| Formula | Symmetry | Case | Method | Remark | Result |
|---|---|---|---|---|---|
| Zn4SeS3 | P-43m | Ta on Zn's site, an ordered alloy | HSE06 | spin-orbit coupling matters here, and is left out; less sure for a partly filled d or f shell; a charge may not be stable; the host's gap may be too narrow | transition level above valence band (+1/0) 2.73 eV; transition level below conduction band (+1/0) 0.31 eV; transition level above valence band (0/-1) 2.93 eV; transition level below conduction band (0/-1) 0.11 eV |
| (2×1) phase of H-covered Ge(001) | - | reaction SnCl4(g) + H* → SnCl3* + HCl(g) (exchange with a surface group; the two bonds swap partners) at a surface Sn atom next to Ge, 2.56 nm² cell | transition-state theory on r2SCAN+rVV10 | not checked against measurements | log10 of the rate of crossing the barrier in s⁻¹ (from the gas at 1 Torr, per free site, 300 °C) -4.2; log10 of the rate of crossing the barrier in s⁻¹ (from the gas at 1 Torr, per free site, 400 °C) -3.2; log10 of the rate of crossing the barrier in s⁻¹ (from the gas at 1 Torr, per free site, 500 °C) -2.4; log10 of the rate constant of crossing the barrier in s⁻¹ (from the adsorbed state, 300 °C) 3.8; log10 of the rate constant of crossing the barrier in s⁻¹ (from the adsorbed state, 400 °C) 5.2; log10 of the rate constant of crossing the barrier in s⁻¹ (from the adsorbed state, 500 °C) 6.3 |
| bixbyite In2O3 | Ia-3 | Se on O's site, net spin 1 μB at charge +5 and 0 μB at charge +4 | r2SCAN | it has rearranged away from the named sites; one charge is never the lowest (negative U); an unsure charge correction; one charge would lose its carrier to a band; such values missed their lab check | effective phonon energy (charge +5, along the +5/+4 configuration coordinate) 25 meV; relaxation energy (charge +4, from the geometry of charge +5) 0.86 eV; Huang Rhys factor (charge +4, from the geometry of charge +5) 27; effective phonon energy (charge +4, along the +5/+4 configuration coordinate) 27 meV; emission width at 0 K (electron capture at charge +5) 0.43 eV |
| polar orthorhombic ZrO2 (space group Pca2_1) with 3.12% of the cations replaced by Sc and 1.56% of the anions replaced by H | - | stress-free, one quasi-random Zr31ScO63H cell | PBEsol | - | mean static permittivity (at fixed strain) 26.0; static permittivity along the long axis a (at fixed strain) 22.3; static permittivity along b (at fixed strain) 28.2; static permittivity along the polar axis c (at fixed strain) 27.4 |
| cubic GaSb | F-43m, cubic | in shear on (001) along [110], other stresses relaxed | PBEsol | - | true shear stress (at 1.4% shear strain) 0.56 GPa; true shear stress (at 3.5% shear strain) 1.37 GPa; true shear stress (at 7% shear strain) 2.66 GPa; true shear stress (at 10.5% shear strain) 3.80 GPa; true shear stress (at 14% shear strain) 4.77 GPa; true shear stress (at 17.5% shear strain) 5.63 GPa |
| reactant complex (RC) for the ligand-exchange reaction SnH(CH3)3 + AlH3 → SnH2(CH3)2 + AlH2(CH3) in the gas phase | - | singlet | PW6B95-D3(BJ)//ωB97X-D3(BJ) | not checked against measurements | enthalpy at 298 K relative to the separated reactants -51.7 kJ/mol |
| C | Fd-3m | Ga on C's site, charge +1, spin 1, about C3v symmetry, nucleus: Ga with 4 C at 1.76 to 1.82 Å, part of the defect, 1.82 Å from the atom with the most spin | DD-PBE0 on HSE06 geometries | probably depends on the cell's size | quadrupole coupling eQVzz/h of ⁶⁹Ga -69.1 MHz; net spin on the atom (in its Voronoi cell) 0.131 electrons |
| reaction NiCp(NO)* + H* → Ni(NO)* + CpH* on Ni/Si-terminated NiSi(010) (axes b < a < c) | - | - | RPBE//rev-vdW-DF2 | the path may rise further; only an estimate, as no saddle converged | activation barrier from the separately adsorbed reactants 1.33 eV |
| hexagonal Ru | P63/mmc, hexagonal | Mo-F pair (Mo on Ru's site and F off-centre on a vacant Ru site), 96-site supercell, 3.43 Å apart, on lattice sites 3.79 Å apart, sharing 2 host neighbours, F beside 3 Ru | r2SCAN | - | change in the relaxation volume on pairing -0.1 Å³; largest displacement of a host atom 0.05 Å; Bader charge of Mo 0.80 e; shortest Mo-Ru distance 2.65 Å; displacement of Mo off the lattice site 0.01 Å; Bader charge of F -0.68 e |
| OH-terminated α-cristobalite SiO2(101), 4.9 single SiOH/nm² | - | reaction O-H* + Co(MeCp)2 → O-Co(MeCp)* + MeCpH (first ligand exchange), 1.63 nm² cell | RPBE//r2SCAN+rVV10 | not checked against measurements | adsorption energy before reaction (negative if bound) 0.22 eV; reaction energy (from the separated reactants to the adsorbed products, before desorption) 1.48 eV |
| reactant complex of the gas-phase ligand exchange ScCp2Cl + AlH3 → ScHCpCl + AlH2Cp | - | singlet | r2SCAN-D4//ωB97X-D3(BJ) | not checked against measurements | enthalpy at 298 K relative to the separated reactants -161.9 kJ/mol |
| tetragonal HfSiO4 | I41/amd, tetragonal | Ru on the Si site | DD-RSH-CAM | a further charge may be stable | lowest stable charge -4 e |
| aqueous HF + SiF3(Ge(GeH3)3) reaction that gives SiF4 + GeH(GeH3)3 | - | undissociated molecules at 1 mol/L in pure water, no explicit solvent | ωB97M-V/C-PCM//B3LYP-D4 | checked against only a few measurements | Gibbs energy of reaction at 25 °C -108.5 kJ/mol |
| bilayer of GaSe-type Ga2SeTe (Se-Ga-Ga-Te from the bottom) on ZrSe2 in AbC BaaB stacking | - | sites lettered from the bottom, anions in capitals, strained to a common lattice | HSE06 on r2SCAN+rVV10 geometries | not checked against measurements | calculated band gap 0.7 eV |
| CaMgSi2O6 (amorphous) | - | reaction Ca-O + H2 → Ca-H + H-O of one molecule with one Ca-O bond, lowest found in a search over such bonds | r2SCAN on r2SCAN+rVV10 geometries | the same calculation in r2SCAN+rVV10 missed its lab check on reaction energies; a learned potential made the glass; the search is unsure in glasses with a metal | reaction energy (from the free gas and the empty glass, negative if favourable) 0.83 eV |
| reaction Cu(P(CH3)3)(Cp)* → Cu(P(CH3)3)* + (Cp)* on Al-terminated θ-CuAl2(001) precovered with 3.3 (Cp) per nm² | - | 1.83 nm² cell | harmonic transition-state theory on RPBE//rev-vdW-DF2 | the barrier may be far too high, as the path may not begin at the reactant's lowest pose; the surface itself rearranges; the layer rearranges into a higher form than its reference, and a lower one may exist; the search may have missed a lower arrangement of the layer; may be too fast, as any rise to the separated fragments isn't counted; the reactant is unbound in this method, so this means little | log10 of the forward rate constant in s⁻¹ (200 °C) -8.9; log10 of the forward rate constant in s⁻¹ (300 °C) -5.4; log10 of the forward rate constant in s⁻¹ (400 °C) -3.0 |
| reaction MeCpH* → (MeCp)* + H* on Si-terminated HfSi(210) (axes b < c < a) | - | MeCpH: 1-methylcyclopentadiene | rev-vdW-DF2 | not checked against measurements | reaction energy (each species adsorbed separately) -0.62 eV |
| non-crystalline In–Ga–Zn oxide with [In]:[Ga]:[Zn] = 10:1:1 | - | O atom (neighbours In at 2.05 Å (which has 4 O), In at 2.11 Å (5 O), In at 2.23 Å (5 O); 2.37 Å from the defect) at an O vacancy holding one H (charge -1; as H on metal; the missing O was bonded to 4 In; nearest metals In at 1.7 Å, In at 1.9 Å, In at 2.6 Å, In at 2.6 Å and In at 4.0 Å) | HSE06 on r2SCAN geometries | such values missed their lab check; a learned potential made the glass; it may ionize in a larger cell; metals trap two of the electrons, and in HSE06 such forms are almost never as stable as charge +1 | quadrupole coupling C_Q of ¹⁷O 6.20 MHz; field-gradient asymmetry η 0.65 |
| cubic Y2O3 | Ia-3 | N on O's site next to Si on Y's site, charge +3, spin 1/2, on the Y site with 6 O at a mean 2.28 Å, about C1 symmetry, nucleus: O with 1 N at 1.38 Å and 3 Y at 2.30 to 2.55 Å, 1.38 Å from the atom with the most spin | HSE06 | - | principal ¹⁷O hyperfine value (smallest in size) 13.9 MHz; principal ¹⁷O hyperfine value (middle in size) 17.7 MHz; principal ¹⁷O hyperfine value (largest in size) -90.6 MHz; core-polarization part of the isotropic ¹⁷O hyperfine coupling 27.7 MHz |
| amorphous Ga-Zn-O with Ga:Zn = 1:1 | - | Zn atom (bonded to 4 O at 1.95 to 2.01 Å) (the higher in coupling of 2 such), defect-free, quenched sample 4 | r2SCAN with semicore states | such values missed their lab check; a learned potential made the glass | quadrupole coupling C_Q of ⁶⁷Zn 20.8 MHz |
| gaseous FeOBr2 | - | name: dibromooxoiron | G0W0@ωB97X-D3(BJ)//ωB97X-D3(BJ) | not checked against measurements | binding energy of occupied level 13 (counted from the highest, with levels of like energy grouped) 13.1 eV; binding energy of occupied level 14 (counted from the highest, with levels of like energy grouped) 13.1 eV; binding energy of occupied level 15 (counted from the highest, with levels of like energy grouped) 13.4 eV; binding energy of occupied level 16 (counted from the highest, with levels of like energy grouped) 13.4 eV; binding energy of occupied level 17 (counted from the highest, with levels of like energy grouped) 14.5 eV; binding energy of occupied level 18 (counted from the highest, with levels of like energy grouped) 15.6 eV |
| neutral aqueous hydrolysis of Si(SiH3)3-H (a molecular model of silicon) at the Si–H bond | - | 1 further explicit water, in pure water, direct path with no adduct | DLPNO-CCSD(T)/CBS//B3LYP-D4 plus ωB97M-V/SMD solvation | this method missed its lab check; the change with temperature is unreliable | log10 of the Eyring rate per bond in s⁻¹ (80 °C, in pure water) -16.2; log10 of the Eyring rate per bond in s⁻¹ (160 °C, in pure water) -12.2 |
| tetragonal SrTiO3(001) with SrO termination, initially bare, after exchange of 5.0 O/nm², each for 2 Br | - | reaction O(surface) + 2 HBr(g) → 2 Br(surface) + H2O(g), 1.21 nm² cell | HSE06//r2SCAN+rVV10 | not checked against measurements; a rebuilt layer, which a real surface needn't reach | mean reaction energy (from zero up to this coverage) -2.39 eV; mean reaction energy (from 2.5 per nm² up to this coverage) -1.61 eV |
| Si_C near the 4H-SiC(0001)/Al2O3 interface | - | 0.5 Å into the 4H-SiC from interface 2, the C face, (000-1), of 4H-SiC against Al2O3, at a site bonded to 1 O + 3 Si | HSE06 | one site in one model; not converged with the cell's size; this method missed its lab check | transition level above valence band of amorphous Al2O3 (+1/0) 2.99 eV; transition level below conduction band of amorphous Al2O3 (+1/0) 2.44 eV |
| cubic Mo | Im-3m, cubic | N-N pair (interstitial N), 108-site supercell, 2.83 Å apart, sharing 2 host neighbours, each N beside 6 Mo | PBEsol on rescaled r2SCAN geometries | not checked against measurements; the interaction reaches far, so further shells and periodic images may matter | binding energy (positive if they attract) 0.321 eV |
| non-crystalline In–Ga–Zn oxide with [In]:[Ga]:[Zn] = 1:1:4 | - | O atom (bonded to 1 In, 1 Ga and 2 Zn; 3.19 Å from the defect) at interstitial H (charge +1; as a hydroxyl; nearest metals Zn at 2.4 Å, Zn at 2.5 Å, Zn at 2.5 Å, Zn at 2.7 Å and In at 3.2 Å) | r2SCAN | such values missed their lab check; a learned potential made the glass | quadrupole coupling C_Q of ¹⁷O -2.64 MHz; field-gradient asymmetry η 0.78 |
| protolytic cleavage of a ligand from RhCl3 by (CH3)3CNH2 yielding Rh((CH3)3CNH)Cl2 and HCl in the gas phase | - | - | PBE0-D3(BJ)//ωB97X-D3(BJ) | the same calculation in ωB97M-V missed its lab check on activation energies; a ground state's spin is unsure | activation enthalpy at 298 K (from separated reactants, triplet path) -20.7 kJ/mol |
| bare tetragonal W2N(001), of the β-Mo2N type | - | ordered monolayer of the thiol C10H5F17S (R-SH → RS* + ½ H2, R = 1H,1H,2H,2H-perfluorodecyl), 3.64 molecules per nm², 2 per cell | rev-vdW-DF2 | this kind of calculation missed its lab check; such tilts were far too large | mean tilt of the tails from the surface normal 26.5 degrees |
| bilayer CdI2 in the antiparallel AbC CbA configuration | - | sites lettered from the bottom, anions in capitals | rev-vdW-DF2 | not checked against measurements; sensitive to the choice of valence shells | energy relative to AbC AcB stacking 77.76 meV per unit cell; interlayer spacing between the facing atomic planes 4.156 Å |
| surface step SiH3Cl* → SiH3* + Cl* on the Ni termination of δ-Ni2Si(100) (cell axes b < a < c) covered beforehand with 2.9 CH2CHCH2 per nm² | - | 1.05 nm² cell | RPBE//rev-vdW-DF2 | the barrier may be too high, as the path starts above the reactants' lowest state; the layer rearranges into a higher form than its reference, and a lower one may exist; the barrier may be too low, as DFT didn't follow the whole path | energy of the transition state relative to the gas-phase reactant 1.04 eV; energy of the transition state less that on the clean surface, both relative to the gas 1.45 eV |
| tetragonal TiAl3 | I4/mmm, tetragonal | dissolved Rh, rich limits set by the pure elements or spontaneous vacancies, ignoring other compounds | r2SCAN | this method missed its lab check; this route is in doubt | equilibrium activation energy of diffusion by Al vacancies, from its most stable site (Ti-rich) 2.90 eV; equilibrium activation energy of diffusion by Al vacancies, from its most stable site (Al-rich) 5.09 eV |
| Zn/m-HfO2(-111) (single adatom, clean surface) | - | - | rev-vdW-DF2 | the same calculation in r2SCAN+rVV10 missed its lab check on metal adatoms | adsorption energy from the free atom (negative if bound) -0.263 eV |